Simulation summary

We ran DFT-LDA on orthorhombic NaAgCu₂Zr₂S₆ (Amm2) (1:1 superlattice) (remark: doubtful: it includes the strain energy of another functional's geometry) and found that its formation enthalpy is -1.17 eV per atom.
We ran GGA-PBEsol on TlKS (Pnma) and found that its formation enthalpy is -0.72 eV per atom.
We ran r2SCAN meta-GGA on monoclinic ordered Ba₀.₅Sr₀.₅NiSn (P2₁/m) (2:2 superlattice) and found that its calculated E_gap is 0.00 eV.
When trigonal TiMoS₂Te₂ (P3m1) is calculated with DFT-LDA, the DOS near EF (about ±0.4 eV) is 0.457 states/eV per atom.
We ran r2SCAN meta-GGA on orthorhombic ZnSiAsP (I2₁2₁2₁) (1:1 superlattice) and found that its hole eff. mass (directional harmonic avg.) is 0.261 m_0.
When orthorhombic LaPdGa₂Si (Imm2) is calculated with GGA-PBEsol, the DOS near EF (about ±0.4 eV) is 0.274 states/eV per atom.
We ran MGGAC on trigonal FePdNi₄ (P-3m1) (1:1 superlattice) and found that its DOS near EF (about ±0.4 eV) is 0.939 states/eV per atom, its DOS spin polarization near EF is -68.13 % and its largest atomic spin magnetic moment is 2.969 μ_B.
When orthorhombic TiNb₂Mo₃ (Cmmm) is calculated with DFT-LDA (remark: doubtful: it includes the strain energy of another functional's geometry), the formation enthalpy is -0.10 eV per atom.
We ran rMS-RPBEl on tetragonal ZrRu₂Si₂ (I4/mmm) and found that its calculated E_gap is 0.00 eV.
When tetragonal Pt₄NiCu₃ (P4/mmm) is calculated with PBEsol+DMFT, the largest long-lived d-shell local moment in the paramagnetic state is 0.429 μ_B, the largest instantaneous d-shell magnetic moment is 1.082 μ_B and the mass enhancement m*/m is 1.328.
When tetragonal ordered Mg₀.₅Zn₀.₅PbBi₂ (P4/mmm) (2:2 superlattice) is calculated with r2SCAN meta-GGA (remark: doubtful: it includes the strain energy of another functional's geometry), the formation enthalpy is 0.12 eV per atom.
When rhombohedral BiInAs₂ (R3m) is calculated with PET-OMAD-S (machine-learned potential), the V/N is 24.6 A^3/atom.
We ran PET-OMat-S (machine-learned potential) on rhombohedral Hf₂GaB (R3m) and found that its polycrystalline shear modulus in the Voigt-Reuss-Hill approximation is 57.14 GPa, its polycrystalline Young's modulus (Hill) is 145.8 GPa, its second-order elastic constant C11 is 191.9 GPa, its second-order elastic constant C12 is 82.07 GPa, its second-order elastic constant C13 is 65.02 GPa and its second-order elastic constant C33 is 173.1 GPa.
When tetragonal CrRu₂Zn₂ (I4/mmm) is calculated with MACE-MPA-0 (machine-learned potential), the second-order elastic constant C44 is 105.4 GPa, the Poisson's ratio (Hill) is 0.308, the aggregate compressional wave velocity VP is 5.208 km/s, the transverse wave speed cT in a polycrystalline solid is 2.745 km/s and the Debye temperature ΘD from the average sound velocity is 383.0 K.
When monoclinic ordered GaP₀.₅Sb₀.₂₅As₀.₂₅ (Pm) (2:2 superlattice) is calculated with AM05, the formation enthalpy is -0.27 eV per atom.
When a sheet of PbSnSe2 (two layers, parallel, Pb over Sn) is calculated with HISS, the calculated E_gap is 0.00 eV.